DFT results

We ran transition-state theory on optB88-vdW//r²SCAN+rVV10 on the reaction O-H* + MoO2Cl2 → O-MoO2Cl* + HCl at a full inhibitor layer of pyridine (bound by pyridine → pyridine*; 2.1 per nm²), less one molecule per cell, on amorphous SiO₂ surface bearing 4.1 OH groups per nm² (1.45 nm² cell, gas at 10 Pa) (remark: not checked against measurements; one patch of a glass that a learned potential made; the slab has a lower form; with estimated vibrations) and found that its activation energy for reaction out of the adsorbed state from the Arrhenius equation at 400 °C is 0.96 eV, its decadic logarithm of the rate coefficient in s⁻¹ for reaction out of the adsorbed state at 400 °C is 6.1, its log10(k_−1/s⁻¹) for the reverse step at 400 °C is 11.5 and its log10 of the reaction probability at 400 °C is -3.3.
When the reaction Ru(EtCp)2 → C14H17Ru* + H* (by C-H scission; Ru(EtCp)2 = bis(ethylcyclopentadienyl)ruthenium) at a full inhibitor layer of 1,3-dimethylimidazol-2-ylidene (bound by IMe → C5H7N2* + ½ H2; 3.4 per nm²) on Cu(111) (clean surface) (1.48 nm² cell, gas at 10 Pa) is calculated with transition-state theory on r²SCAN+rVV10 (remark: not checked against measurements; an unconfirmed saddle; the inhibitors move aside, over an unknown barrier; with estimated vibrations), the activation energy for reaction out of the adsorbed state from the Arrhenius equation at 250 °C is 2.24 eV, the log10 A (s⁻¹), reaction from the adsorbed state, 250 °C is 13.9, the decadic logarithm of the rate coefficient in s⁻¹ for reaction out of the adsorbed state at 250 °C is -7.7, the log10(k_−1/s⁻¹) for the reverse step at 250 °C is 8.0 and the log10 of the reaction probability at 250 °C is -20.0.
We ran transition-state theory on ωB97M-V//r²SCAN+rVV10 on the reaction N-H* + Hf(NMe2)4 → N-Hf(NMe2)3* + HNMe2 (Hf(NMe2)4 = tetrakis(dimethylamido)hafnium) at a full inhibitor layer of acetic acid (bound by AcOH + NH2* → C2H3O2* + NH3; 4.3 per nm²), less one molecule per cell, on amorphous Si₃N₄ with surface densities of 4.3 NH₂ and 4.3 NH per nm² (1.16 nm² cell, gas at 10 Pa) (remark: not checked against measurements; its edge-sharing tetrahedra may be unusually reactive; one patch of a glass that a learned potential made; the slab has a lower form; with estimated vibrations) and found that its activation energy for reaction out of the adsorbed state from the Arrhenius equation at 250 °C is 1.26 eV, its decadic logarithm of the rate coefficient in s⁻¹ for reaction out of the adsorbed state at 250 °C is 1.0, its log10(k_−1/s⁻¹) for the reverse step at 250 °C is 2.4 and its log10 of the reaction probability at 250 °C is -9.3.
We ran transition-state theory on optB88-vdW//r²SCAN+rVV10 on the reaction O-H* + WCl5 → O-WCl4* + HCl on amorphous Al2O3 with 7.2 OH per nm² (1.11 nm² cell, gas at 10 Pa) (remark: r2SCAN+rVV10 missed its lab check on sticking probabilities; a lower path may exist; includes a surface proton's move; one patch of a glass that a learned potential made; the adsorbed molecule has a nearly broken bond; the slab has a lower form; with estimated vibrations) and found that its activation energy for reaction out of the adsorbed state from the Arrhenius equation at 250 °C is 0.76 eV and its decadic logarithm of the rate coefficient in s⁻¹ for reaction out of the adsorbed state at 250 °C is 6.4.
We ran transition-state theory on optB88-vdW//r²SCAN+rVV10 on the reaction [C6H6N]* + Ru(C6H6)(chd) → [C6H6N]Ru(C6H6)* + chd (Ru(C6H6)(chd) = (benzene)(1,3-cyclohexadiene)ruthenium) at a full inhibitor layer of aniline (bound by aniline → C6H6N* + ½ H2; 4.5 per nm²), less one molecule per cell, on bare (100) face of TiN (1.78 nm² cell, gas at 10 Pa) (remark: not checked against measurements; an unconfirmed saddle; its electronic state is in doubt; with estimated vibrations) and found that its activation energy for reaction out of the adsorbed state from the Arrhenius equation at 250 °C is 2.36 eV, its decadic logarithm of the rate coefficient in s⁻¹ for reaction out of the adsorbed state at 250 °C is -9.7 and its log10 of the reaction probability at 250 °C is -20.4.
We ran transition-state theory on r²SCAN+rVV10 on the reaction O-H* + HfCl4 → O-HfCl3* + HCl at a full inhibitor layer of methanesulfonic acid (bound by MeSO3H + OH* → CH3SO3* + H2O; 4.2 per nm²), less one molecule per cell, on amorphous HfO₂ surface bearing 6.7 OH groups per nm² (1.19 nm² cell, gas at 10 Pa) (remark: not checked against measurements; one patch of a glass that a learned potential made; the reference layer relaxed to a lower form; with estimated vibrations) and found that its activation energy for reaction out of the adsorbed state from the Arrhenius equation at 250 °C is 0.77 eV, its log10 A (s⁻¹), reaction from the adsorbed state, 250 °C is 13.1, its decadic logarithm of the rate coefficient in s⁻¹ for reaction out of the adsorbed state at 250 °C is 5.7 and its log10 of the reaction probability at 250 °C is -0.4.
When the reaction Ru(dmbd)(CO)3 → Ru(dmbd)(CO)2* + CO* (Ru(dmbd)(CO)3 = tricarbonyl(2,3-dimethylbutadiene)ruthenium) at a full inhibitor layer of pyridine (bound by pyridine → pyridine*; 2.5 per nm²), less one molecule per cell, on Ru(0001) (clean surface) (1.57 nm² cell, gas at 10 Pa) is calculated with transition-state theory on r²SCAN+rVV10 (remark: not checked against measurements; an unconfirmed saddle; with estimated vibrations), the activation energy for reaction out of the adsorbed state from the Arrhenius equation at 250 °C is 0.09 eV, the log10 A (s⁻¹), reaction from the adsorbed state, 250 °C is 13.1, the decadic logarithm of the rate coefficient in s⁻¹ for reaction out of the adsorbed state at 250 °C is 12.2, the log10(k_−1/s⁻¹) for the reverse step at 250 °C is 7.2 and the log10 of the reaction probability at 250 °C is 0.0.
We ran transition-state theory on optB88-vdW//r²SCAN+rVV10 on the reaction aniline → NHPh* + H* (by N-H scission) on Co(0001) with 1 ML of H in fcc hollow sites (0.84 nm² cell, gas at 10 Pa) (remark: r2SCAN+rVV10 missed its lab check on sticking probabilities) and found that its activation energy for reaction out of the adsorbed state from the Arrhenius equation at 250 °C is 2.00 eV, its decadic logarithm of the rate coefficient in s⁻¹ for reaction out of the adsorbed state at 250 °C is -6.8, its log10(k_−1/s⁻¹) for the reverse step at 250 °C is 11.6 and its log10 of the reaction probability at 250 °C is -17.0.
When the reaction Si-H* + TiI4 → Si-I* + TiHI3 on Si(100)-(2×1), with one H on each dimer atom (1.18 nm² cell, gas at 10 Pa) is calculated with transition-state theory on HSE06-D3(BJ)//r²SCAN+rVV10 (remark: r2SCAN+rVV10 missed its lab check on sticking probabilities), the activation energy for reaction out of the adsorbed state from the Arrhenius equation at 250 °C is 0.83 eV, the decadic logarithm of the rate coefficient in s⁻¹ for reaction out of the adsorbed state at 250 °C is 4.2, the log10(k_−1/s⁻¹) for the reverse step at 250 °C is 7.8 and the log10 of the reaction probability at 250 °C is -6.5.
When the reaction O-H* + Ru(cymene)(chd) → O-Ru(cymene)(chd·H)* (Ru(cymene)(chd) = (1,3-cyclohexadiene)(p-cymene)ruthenium) on amorphous TiO₂ surface bearing 4.1 OH groups per nm² (1.46 nm² cell, gas at 10 Pa) is calculated with transition-state theory on optB88-vdW//r²SCAN+rVV10 (remark: r2SCAN+rVV10 missed its lab check on sticking probabilities; a lower path may exist; one patch of a glass that a learned potential made), the activation energy for reaction out of the adsorbed state from the Arrhenius equation at 250 °C is 0.34 eV, the decadic logarithm of the rate coefficient in s⁻¹ for reaction out of the adsorbed state at 250 °C is 8.4, the log10(k_−1/s⁻¹) for the reverse step at 250 °C is 5.4 and the log10 of forward reaction events per site per second at 250 °C, disregarding the reverse reaction is 4.1.
When the reaction SiMe2(NMe2)2 → SiMe2(NMe2)* + NMe2* (SiMe2(NMe2)2 = bis(dimethylamino)dimethylsilane) on bare W(110) (1.13 nm² cell, gas at 10 Pa) is calculated with transition-state theory on rev-vdW-DF2//r²SCAN+rVV10 (remark: this method missed its lab check on sticking probabilities; crowded by its periodic images), the activation energy for reaction out of the adsorbed state from the Arrhenius equation at 250 °C is 0.11 eV, the decadic logarithm of the rate coefficient in s⁻¹ for reaction out of the adsorbed state at 250 °C is 11.2, the log10(k_−1/s⁻¹) for the reverse step at 250 °C is -2.3 and the log10 of the reaction probability at 250 °C is 0.0.